DFT results

1. CdPb$_{4}$S$_{3}$Se$_{2}$ [I4mm]: HSE06 hybrid DFT calculated smallest direct gap 1.076 eV
2. Al$_{2}$GaP$_{2}$Sb [I$\bar{4}$m2], ε_[001] = -3.6%, uniaxial: r2SCAN meta-GGA calculated smallest direct gap 1.170 eV
3. LaBrClI [Pm], +2.25% shear strain between [100] and [010]: HSE06 hybrid DFT calculated smallest direct gap 3.915 eV, energy relative to the unstrained cell 1.021 meV/atom, shear stress 0.449 GPa
4. GaO$_{6}$Sc$_{3}$ [P$\bar{3}$m1]: DFT (PBEsol) calculated smallest direct gap 2.478 eV
5. CuPt-ordered AsGa$_{2}$P: HSE06 hybrid DFT calculated smallest direct gap 1.890 eV; vs expt.: GaP0.5As0.5 (alloy, F-43m): smallest direct gap = 2.04 eV (polycrystal, 1e+17 carriers per cm³, 300 K, electroreflectance)
6. Sr6GeO8 [Fm-3m]: DD-r2SCANH calculated smallest direct gap 4.355 eV
7. ScBiSb2Te6 [R3m]: SCAN+rVV10 calculated smallest direct gap 0.446 eV
8. MgSe$_{2}$Te$_{2}$Zn$_{3}$ [P3m1]: DFT (PBEsol) calculated smallest direct gap 0.676 eV
9. chalcopyrite AgInTe$_{2}$: HISS calculated smallest direct gap 1.387 eV; vs expt.: smallest direct gap = 1.12 eV (300 K, absorption)
10. MgSe$_{2}$Sn [P6$_{3}$mc]: rSCAN calculated smallest direct gap 1.804 eV
11. ZnTe [F-43m], +2.4% uniaxial strain along [001]: HSE06 hybrid DFT calculated smallest direct gap 2.148 eV; vs expt.: unstrained ZnTe (cubic, F-43m): band gap = 2.26 eV (300 K)
12. Al$_{6}$As$_{5}$P [C222]: DFT-LDA calculated smallest direct gap 1.311 eV